Computed values

| crystal | space group | system | method | remark | specific surface energy [J/m2] |
|---|---|---|---|---|---|
| tetragonal RuAl2 | I4/mmm | (1 1 0) facet, 17.8 Å thick film | DFT-PBE | - | 1.72 |
| matlockite-type SrFBr | - | (1 0 0) facet, 8.3 Å thick film | rVV10 | doubtful: it includes the strain energy of another functional's geometry | 0.60 |
| orthorhombic tungsten diphosphide (WP2) | Cmc2_1 | (0 1 0) facet, 22.4 Å thick film | PET-MAD-S 1.6 (machine-learned potential) | - | 1.31 |
| tetragonal Ga2AlSb3 | I-4m2 | (1 0 0) facet, 4.4 Å thick film | DFT-r2SCAN | - | 0.48 |
| rhombohedral Li5TlIn | R3m | (11-20) facet, 6.8 Å thick film | PET-OMat-S (machine-learned potential) | - | 0.60 |
| orthorhombic GeSiO4 | C222_1 | (1 1 0) facet, 15.0 Å thick film | DFT-PBEsol | - | 0.96 |
| orthorhombic TaNbAsP | Imm2 | (0 1 0) facet, 5.1 Å thick film | PET-OMat-S (machine-learned potential) | - | 2.38 |
| orthorhombic FePd3 | Pmmm | (1 1 0) facet, 8.9 Å thick film | DFT-PBE | - | 1.40 |